Calculated properties

Q: What does HISS give for a regular Al-O bond near the interface of Al2O3 on 4H-SiC(0001) (1.3 Å into the amorphous Al2O3 from interface 1, the Si face, (0001), of 4H-SiC against Al2O3, total charge 0, reaction: among the atoms of Al-O + HF, a step that breaks O-H and forms O-H) (remark: one path at one site in one model; not checked against measurements)?
A: The ΔE$_{IS}$ vs. neutral site + HF(g) is -0.77 eV and the energy of the final state with respect to the neutral site plus free HF is -0.38 eV.

Task: estimate the DFT-HSE06 result for O vacancy close to the Ge(001)/GeO$_{2}$ interface (1.9 Å into the amorphous GeO2 from interface 1, total charge 0, reaction: Ge-Ge + HF → Ge-F + H-Ge) (remark: one path at one site in one model; not checked against measurements).
Answer: ΔE$_{IS}$ vs. neutral site + HF(g) -0.13 eV and TS energy referenced to the separated reactants, neutral site and gas-phase HF 1.75 eV